Calculated properties

With HISS, we obtain for an O vacancy near the interface of SiO2 on Si(001) (model 2) (1.4 Å into the Si from interface 1, total charge 0, reaction: Si-Si + HCl → Si-Cl + H-Si) (remark: one path at one site in one model; may include a change elsewhere in the stack; not checked against measurements) a forward barrier of 1.66 eV, a reverse barrier of 1.65 eV and a reaction energy (final less initial state) of 0.01 eV. With r²SCAN, we obtain for a trivalent carbon defect bonded to three silicon atoms near the interface of SiO2 on the polar faces of 4H-SiC (0.8 Å into the 4H-SiC from interface 2, the C face, (000-1), of 4H-SiC against SiO2, total charge 0, reaction: C-F → bare C + F in a nearby bond) (remark: one path at one site in one model; a lower spin state wasn't relaxed; not checked against measurements) a forward barrier of 4.56 eV. With r²SCAN+rVV10, we obtain for a Si dangling bond (backed by three O) near the interface of SiO2 on Si0.5Ge0.5(001) strained to Si (3.6 Å into the amorphous SiO2 from interface 2, total charge 0, reaction: Si-Cl + H2O → Si-OH + HCl) (remark: one path at one site in one model; the reactants have a lower arrangement; not checked against measurements) a forward barrier of 1.13 eV and a reaction energy (final less initial state) of -0.18 eV. With r²SCAN+rVV10, we obtain for three-coordinated Ge defect (2 × Ge, 1 × O neighbors) near the interface of Ge(001) with GeO2 (0.9 Å into the Ge from interface 1, total charge 0, reaction: Ge• + NH3 → Ge-NH2 + H) (remark: one path at one site in one model; the bonds that change differ from those named; the released atom ends up bonded, not free; not checked against measurements) a forward barrier of 1.58 eV, a reverse barrier of 0.17 eV and a reaction energy (final less initial state) of 1.42 eV.